{"compound": "Ir(111), with a quarter layer of O in fcc hollows (2×2)", "system": "Si atom (in C4H11NSi; bonded to H and N, and to O and Ir of the surface) of reacted SiH3(NEt2) (split into C4H11NSi (on Ir and O), OH (with O from the slab, with no bond to the surface) and H (on Ir)), coverage 0.98 per nm²", "method": "r²SCAN on r²SCAN+rVV10 geometries", "remark": "other products may be lower", "Si Bader charge (ground state) [e]": 2.65, "Bader charge on Si in the core-hole state, including the charge of the hole [e]": 1.85, "change in adsorbate Bader electron population from the ground state to the core-hole state (overestimates electron transfer)": 1.35}
{"compound": "zircon (ZrSiO4)", "system": "pair made of a vacancy on the oxygen sublattice and a fluorine dopant on an oxygen site, charge +1", "method": "r²SCAN", "Bader charge on a single Si atom at 0.9 Å from the defect centre [e]": 1.85, "Bader charge on a single O atom at 2.1 Å from the defect centre [e]": -1.50, "Bader charge on a single O atom at 2.2 Å from the defect centre [e]": -1.48, "mean Bader charge on 2 O atoms at 2.8 Å from the defect centre [e]": -1.48, "Bader charge on a single O atom at 2.9 Å from the defect centre [e]": -1.49, "mean Bader charge on 2 Zr atoms at 3.1 Å from the defect centre [e]": 2.68}
{"compound": "clean NiSi(010) surface (indexed in Pnma with b as the shortest axis)", "system": "Si atom (in C3H9Si; bonded to 3 C, and to Si of the surface) of reacted SiMe3(NHSiMe3) (split into C3H9Si (on Si) and C3H10NSi (on Si)), coverage 0.44 per nm²", "method": "r²SCAN on r²SCAN+rVV10 geometries", "remark": "the thin slab distorts; the surface is metastable, as it has a lower form; other products may be lower", "Si Bader charge (ground state) [e]": 2.27, "Bader charge on Si in the core-hole state, including the charge of the hole [e]": 1.03, "change in adsorbate Bader electron population from the ground state to the core-hole state (overestimates electron transfer)": 1.12}
{"compound": "(101)-oriented α-cristobalite SiO2 with a single-silanol surface concentration of 4.9 × 10¹⁴ cm⁻²", "system": "Si atom (in C4H13N2O3Si; bonded to H and 2 N, and to O of the surface) of the adsorbed product of the step O-SiH(NMe2)2* + O3 → O-SiH(NMe2)(NMeCH2-OOOH)* (earlier: SiH(NMe2)3 binds at O-H and loses NMe2 as HNMe2), coverage 0.61 per nm²", "method": "r²SCAN on r²SCAN+rVV10 geometries", "remark": "the product may have lower forms", "Si Bader charge (ground state) [e]": 3.01, "Bader charge on Si in the core-hole state, including the charge of the hole [e]": 2.84, "change in adsorbate Bader electron population from the ground state to the core-hole state (overestimates electron transfer)": 0.22}
{"compound": "clean CoSi2(111) with the surface stacking sequence Si/Co/Si", "system": "surface Si atom (bonded to 3 Co and 2 Si, and to I and Ti of the adsorbate; level with the adsorbate-free surface's top heavy atom; one of 2 alike) beside intact adsorbed TiI4, coverage 0.91 per nm²", "method": "r²SCAN on r²SCAN+rVV10 geometries", "remark": "partly dissociated, with a bond stretched by over 18%; at best metastable, as a reacted form is lower", "Si Bader charge (ground state) [e]": 0.51, "Bader charge on Si in the core-hole state, including the charge of the hole [e]": -0.42}
{"compound": "4H-SiC", "system": "pair made of a chlorine dopant on a carbon site and an arsenic dopant on a silicon site, 4H polytype, charge 0, on the Si site with 4 C at 1.89 to 1.90 Å and the C site with 4 Si at 1.88 to 1.90 Å, atom: Si with 3 C at 1.85 Å and 3 Si at 2.48 to 2.50 Å, 2.6 Å from the defect", "method": "r²SCAN", "net Bader charge on Si in the ground state [e]": 1.95, "Bader charge difference Δq of Si (defective minus pristine crystal) [e]": -0.79}
{"compound": "bare Si0.5Ge0.5(100) in the p(2×2) buckled-dimer reconstruction", "system": "Si atom (bonded to 3 H and N; one of 3 alike) of intact adsorbed trisilylamine, coverage 0.82 per nm²", "method": "r²SCAN on r²SCAN+rVV10 geometries", "remark": "one random arrangement of the alloy; at best metastable, as a reacted form is lower", "Si Bader charge (ground state) [e]": 2.68, "Bader charge on Si in the core-hole state, including the charge of the hole [e]": 1.91, "change in adsorbate Bader electron population from the ground state to the core-hole state (overestimates electron transfer)": 0.31, "peak-to-peak variation of the initial-state silicon 2p3/2 shift among like atoms [eV]": 0.11}
{"compound": "clean Rh(111)", "system": "Si atom (bonded to 2 C and 2 Cl) of intact adsorbed SiMe2Cl2, coverage 1.01 per nm²", "method": "r²SCAN on r²SCAN+rVV10 geometries", "remark": "at best metastable, as a reacted form is lower", "Si Bader charge (ground state) [e]": 2.80, "Bader charge on Si in the core-hole state, including the charge of the hole [e]": 1.85, "change in adsorbate Bader electron population from the ground state to the core-hole state (overestimates electron transfer)": 0.60}
{"compound": "bare Cu(111)", "system": "Si atom (bonded to 2 O and 2 C) of intact adsorbed SiMe2(OMe)2, coverage 1.14 per nm²", "method": "r²SCAN on r²SCAN+rVV10 geometries", "remark": "the hole is probably overscreened in this small cell", "Bader charge on Si in the core-hole state, including the charge of the hole [e]": 2.58, "change in adsorbate Bader electron population from the ground state to the core-hole state (overestimates electron transfer)": 0.38}
{"compound": "hydroxylated monoclinic HfO2(-111) surface (2.3 terminal OH/nm², 2.3 bridging OH/nm²)", "system": "Si atom (in I3Si; bonded to 3 I, and to O of the surface) of reacted SiI4 (split into I3Si (on Hf and O) and I (on Hf)), coverage 0.76 per nm²", "method": "r²SCAN on r²SCAN+rVV10 geometries", "remark": "other products may be lower", "Si Bader charge (ground state) [e]": 2.36, "Bader charge on Si in the core-hole state, including the charge of the hole [e]": 1.22, "change in adsorbate Bader electron population from the ground state to the core-hole state (overestimates electron transfer)": 0.30}
{"compound": "silicon (100) surface in the 2×1 reconstruction with one hydrogen atom bonded to each dimer atom", "system": "surface Si atom (bonded to 3 Si, and to Sb of the adsorbate; level with the adsorbate-free surface's top heavy atom) beside the adsorbed product of the step Si-H* + Sb(NMe2)3 → Si-Sb(NMe2)2* + HNMe2, coverage 0.85 per nm²", "method": "r²SCAN on r²SCAN+rVV10 geometries", "remark": "the product may have lower forms", "Si Bader charge (ground state) [e]": -0.06}
{"compound": "clean hexagonal La2O3(0001)", "system": "Si atom (in Cl4Si2; bonded to 2 Cl and Si, and to O of the surface; one of 2 alike) of reacted Si2Cl6 (split into Cl4Si2 (on La and O) and 2 × Cl (on La)), coverage 0.83 per nm²", "method": "r²SCAN on r²SCAN+rVV10 geometries", "remark": "other products may be lower", "Si Bader charge (ground state) [e]": 2.32}
{"compound": "β-Si3N4", "space_group": "P6_3/m, No. 176", "system": "pair made of a titanium dopant on a silicon site and a magnesium dopant on a silicon site, charge -2", "method": "r²SCAN", "Bader charge on a single Si atom at 4.1 Å from the defect centre [e]": 3.08, "Bader charge on a single N atom at 4.4 Å from the defect centre [e]": -2.32}
{"compound": "clean Ta(110)", "system": "Si atom (in SiH3; bonded to 3 H, and to 3 Ta of the surface; one of 2 alike) of the adsorbed product of the step Si2H6 → SiH3* + SiH3*, coverage 0.81 per nm²", "method": "r²SCAN on r²SCAN+rVV10 geometries", "remark": "the product may have lower forms", "Si Bader charge (ground state) [e]": 1.11, "Bader charge on Si in the core-hole state, including the charge of the hole [e]": 0.19, "change in adsorbate Bader electron population from the ground state to the core-hole state (overestimates electron transfer)": 1.01}
{"compound": "bare wurtzite ZnO(10-10)", "system": "Si atom (in C3H9Si; bonded to 3 C, and to O of the surface) of reacted SiMe3Cl (split into C3H9Si (on O) and Cl (on Zn)), coverage 0.75 per nm²", "method": "r²SCAN on r²SCAN+rVV10 geometries", "remark": "other products may be lower", "Si Bader charge (ground state) [e]": 2.88, "Bader charge on Si in the core-hole state, including the charge of the hole [e]": 2.14, "change in adsorbate Bader electron population from the ground state to the core-hole state (overestimates electron transfer)": 0.28}
{"compound": "O(2×2)/Ru(0001) surface with hcp-site O at 1/4 ML coverage", "system": "Si atom (in a molecule with no bond to the surface; bonded to O and 3 C) of intact adsorbed SiMe3(OEt), coverage 0.99 per nm²", "method": "r²SCAN on r²SCAN+rVV10 geometries", "Si Bader charge (ground state) [e]": 2.89}
{"compound": "Si on Nb's site in amorphous Ni60Nb40", "system": "mean over sites", "method": "r²SCAN", "remark": "a learned potential made the glass", "q_Bader(Si) [e]": -0.30, "volume of the Bader basin of Si [Å^3]": 15.7, "m_Si [Bohr magnetons]": 0, "nearest-neighbour distance from Si [Å]": 2.43}
{"compound": "pristine In0.5Ga0.5As(110)", "system": "Si atom (bonded to 2 N and 2 C) of intact adsorbed SiMe2(NMe2)2, coverage 0.69 per nm²", "method": "r²SCAN on r²SCAN+rVV10 geometries", "remark": "the alloy is an ordered stand-in", "Si Bader charge (ground state) [e]": 2.92, "Bader charge on Si in the core-hole state, including the charge of the hole [e]": 2.35, "change in adsorbate Bader electron population from the ground state to the core-hole state (overestimates electron transfer)": 0.14}